Simulation summary

Task: estimate the r2SCAN+rVV10 result for the reaction In(CH3)2* → InCH3* + CH3* (decomposition of an adsorbed fragment; the group's CH3 moves to a surface Ge atom that is three or more bonds from its site, and its In atom bonds to a surface Ge atom that is two bonds from its site) at the two atoms of one dimer (Ge-In(CH3)2 and Ge-CH3) on Ge-terminated Si(001)-(2×1), clean apart from the reaction site, with Ge as the top atomic layer (A = 2.36 nm² per surface cell) (remark: not checked against measurements).
Answer: ΔE$_{r}$ to the product at the lowest-energy site found -0.92 eV

Task: estimate the B3LYP-D4/C-PCM result for the second intermediate in the aqueous cleavage of the Si-N bond of Si(NHSiH3)2(NH2)-NHSiH3 (a cluster model of silicon nitride) by acid hydrolysis with H3O⁺ (3 further explicit waters, etchant at 1 mol/L, associative path; at this point: adduct).
Answer: internuclear distance of the scissile Si–N bond to the leaving group 1.800 angstrom, internuclear separation R(Si–O) of the new bond 1.725 angstrom and angle between the newly formed bond and the leaving-group bond 93 degrees

Task: estimate the LAK + Boltzmann transport with a constant mean free path result for beta-RhBi$_{2}$ (crystal structure from r²SCAN, cell edges a, b, c in order of increasing length) (remark: not checked against measurements; without dispersion, so weakly bound layers or chains may lie too far apart).
Answer: relative resistivity change in a transverse magnetic field (orbital effect, averaged over three axes, B times mean free path of 100 T nm) 6.4 %, relative resistivity change in a transverse magnetic field (orbital effect, averaged over three axes, B times mean free path of 1000 T nm) 150 %, relative resistivity change from orbital motion in a longitudinal magnetic field, averaged over three axes at Bℓ = 100 T nm 3.0 % and relative resistivity change from orbital motion in a longitudinal magnetic field, averaged over three axes at Bℓ = 1000 T nm 43 %

Task: estimate the DFT-PBEsol result for a surface step running in the [011] direction on the (100) facet with aluminum termination of NiAl in Pm$\bar{3}$m (unreconstructed, one layer high, from the vicinal (6 -1 1) surface with terraces 12.2 Å wide, third lowest-energy edge termination in PBEsol at midway chemical potentials, whose least coordinated atom is Al with 4 neighbours, with 1 more Al atom per period than the crystal and its terraces would have).
Answer: step relaxation energy per period (unrelaxed minus relaxed) 137 meV, excess broken bonds over the flat terrace per repeat unit of the step edge (bond length ≤ 2.98 Å) 12, unit cell length along the step edge 4.05 angstrom and step height 2.86 angstrom